Simulation summary

1. B2 C1 Rh2 Sm1 (I4/mmm, no. 139): PBEsol+DMFT maximum long-time d-shell magnetic moment in the paramagnetic phase 0.031 μB, maximum equal-time d-shell moment 1.230 μB, quasi-particle mass in units of the bare band mass 1.055
2. TlIn3Cu2Cl4Br4 (Amm2): PBEsol+DMFT maximum long-time d-shell magnetic moment in the paramagnetic phase 0.002 μB, maximum equal-time d-shell moment 0.154 μB, quasi-particle mass in units of the bare band mass 1.000
3. FeCo2Ga (Fm-3m), Cd substituting for Ga, 1 in 8: PBEsol+DMFT maximum long-time d-shell magnetic moment in the paramagnetic phase 2.583 μB, maximum equal-time d-shell moment 2.784 μB
4. L12 FePd3 (Pm-3m), Al substituting for Fe, 12.5% Al: PBEsol+DMFT maximum long-time d-shell magnetic moment in the paramagnetic phase 2.994 μB, maximum equal-time d-shell moment 3.108 μB
5. Fe1 Nb2 Zn1 (Cmmm, no. 65): PBEsol+DMFT maximum long-time d-shell magnetic moment in the paramagnetic phase 0.601 μB, maximum equal-time d-shell moment 1.839 μB, quasi-particle mass in units of the bare band mass 1.516
6. Ga2 Mn1 Pd1 (P4/mmm, no. 123): PBEsol+DMFT maximum long-time d-shell magnetic moment in the paramagnetic phase 2.341 μB, maximum equal-time d-shell moment 2.833 μB
7. F4 Mg1 Pd1, (010)-cut slab, ~13 Å thick ({110} of the parent tetragonal lattice): PBEsol+DMFT maximum long-time d-shell magnetic moment in the paramagnetic phase 1.895 μB, maximum equal-time d-shell moment 1.924 μB
8. Cu3Au-type VPt₃: PBEsol+DMFT maximum long-time d-shell magnetic moment in the paramagnetic phase 1.349 μB, maximum equal-time d-shell moment 2.217 μB
9. ordered Ta₀.₅Nb₀.₅P(010) surface (Pc, no. 7), thickness t = 4.7 Å: PBEsol+DMFT maximum long-time d-shell magnetic moment in the paramagnetic phase 0.067 μB, maximum equal-time d-shell moment 1.707 μB, quasi-particle mass in units of the bare band mass 1.046
10. Co1 Sc3 Zn2 (P4/mmm, no. 123), neutral Sc vacancy (next to 4 Co, 6 Sc and 4 Zn), 24-atom supercell: PBEsol+DMFT maximum long-time d-shell magnetic moment in the paramagnetic phase 0.303 μB, maximum equal-time d-shell moment 1.453 μB
11. Bi1 Br6 Rh1 (C2, no. 5): PBEsol+DMFT maximum long-time d-shell magnetic moment in the paramagnetic phase 0.000 μB, maximum equal-time d-shell moment 1.121 μB
12. V2MnSn3Si3 (C2): PBEsol+DMFT maximum long-time d-shell magnetic moment in the paramagnetic phase 1.133 μB, maximum equal-time d-shell moment 2.275 μB, quasi-particle mass in units of the bare band mass 1.807
13. Mo1 Te4 V1 (P3̄m1, no. 164): PBEsol+DMFT maximum long-time d-shell magnetic moment in the paramagnetic phase 0.767 μB, maximum equal-time d-shell moment 2.003 μB
14. Ni6Sb (P4/mmm): PBEsol+DMFT maximum long-time d-shell magnetic moment in the paramagnetic phase 0.332 μB, maximum equal-time d-shell moment 1.035 μB
15. Fe8 Pd3 V1 (Pmmm, no. 47): PBEsol+DMFT maximum long-time d-shell magnetic moment in the paramagnetic phase 2.161 μB, maximum equal-time d-shell moment 2.564 μB
16. In1 Mg1 Rh2 (Fm3̄m, no. 225), substitutional Ag impurity at the Rh site, on 1 of 16 sublattice sites: PBEsol+DMFT maximum long-time d-shell magnetic moment in the paramagnetic phase 0.043 μB, maximum equal-time d-shell moment 1.083 μB
17. Cr2 Ni1 O6 Ti1 (R3, no. 146): PBEsol+DMFT maximum long-time d-shell magnetic moment in the paramagnetic phase 2.910 μB, maximum equal-time d-shell moment 3.057 μB
18. Ti3Mo2Co (P4/mmm), neutral Mo vacancy, 24-atom cell: PBEsol+DMFT maximum long-time d-shell magnetic moment in the paramagnetic phase 0.307 μB, maximum equal-time d-shell moment 1.777 μB
19. CrWCN (P3m1), (11-20) surface, 4.2 Å film: PBEsol+DMFT maximum long-time d-shell magnetic moment in the paramagnetic phase 0.885 μB, maximum equal-time d-shell moment 2.144 μB, quasi-particle mass in units of the bare band mass 1.592
20. S7 Se3 Sn4 Ti1 (P3m1, no. 156): PBEsol+DMFT maximum long-time d-shell magnetic moment in the paramagnetic phase 0.000 μB, maximum equal-time d-shell moment 1.431 μB
21. Ca1 Ga3 Rh1(100) surface (I4mm, no. 107), thickness t = 6.3 Å: PBEsol+DMFT maximum long-time d-shell magnetic moment in the paramagnetic phase 0.038 μB, maximum equal-time d-shell moment 1.130 μB, quasi-particle mass in units of the bare band mass 1.029
22. Hf6Ni2CO (C2/m): PBEsol+DMFT maximum long-time d-shell magnetic moment in the paramagnetic phase 0.039 μB, maximum equal-time d-shell moment 1.062 μB, quasi-particle mass in units of the bare band mass 1.057
23. As1 Ni1 Ti2 (P2₁/m, no. 11): PBEsol+DMFT maximum long-time d-shell magnetic moment in the paramagnetic phase 0.194 μB, maximum equal-time d-shell moment 1.651 μB, quasi-particle mass in units of the bare band mass 1.239
24. RhNi4Cu4 (I4/mmm), (100) surface, 7.6 Å film: PBEsol+DMFT maximum long-time d-shell magnetic moment in the paramagnetic phase 0.528 μB, maximum equal-time d-shell moment 1.177 μB, quasi-particle mass in units of the bare band mass 2.253
25. Cu1 Fe2 Rh3(101̄0) surface (P3̄m1, no. 164), thickness t = 3.6 Å: PBEsol+DMFT maximum long-time d-shell magnetic moment in the paramagnetic phase 3.033 μB, maximum equal-time d-shell moment 3.159 μB
26. MnRhAs (P63mc), neutral Mn-on-Rh antisite, 36-atom cell: PBEsol+DMFT maximum long-time d-shell magnetic moment in the paramagnetic phase 3.616 μB, maximum equal-time d-shell moment 3.753 μB
27. Ir1 Rh1 Ta1 Zn1 (I4̄m2, no. 119): PBEsol+DMFT maximum long-time d-shell magnetic moment in the paramagnetic phase 0.044 μB, maximum equal-time d-shell moment 1.187 μB
28. C2 Cr3 Hf1 N2 (P1̄, no. 2): PBEsol+DMFT maximum long-time d-shell magnetic moment in the paramagnetic phase 0.485 μB, maximum equal-time d-shell moment 1.958 μB, quasi-particle mass in units of the bare band mass 1.557
29. Mo1 Se4 V1 (Pmma, no. 51), substitutional Cl impurity at the Se site (next to 1 Mo and 2 V), x_Cl = 6.25%: PBEsol+DMFT maximum long-time d-shell magnetic moment in the paramagnetic phase 0.484 μB, maximum equal-time d-shell moment 1.904 μB
30. Ge1 Ni3 Pt1 Si3 (R3, no. 146), substitutional Al impurity at the Ge site, on 1 of 4 sublattice sites: PBEsol+DMFT maximum long-time d-shell magnetic moment in the paramagnetic phase 0.038 μB, maximum equal-time d-shell moment 0.963 μB
31. PdTe2 (P-3m1): PBEsol+DMFT maximum long-time d-shell magnetic moment in the paramagnetic phase 0.030 μB, maximum equal-time d-shell moment 0.818 μB
32. Au2 Nb1(112̄0) surface (P6/mmm, no. 191), thickness t = 4.6 Å: PBEsol+DMFT maximum long-time d-shell magnetic moment in the paramagnetic phase 0.389 μB, maximum equal-time d-shell moment 1.826 μB, quasi-particle mass in units of the bare band mass 1.208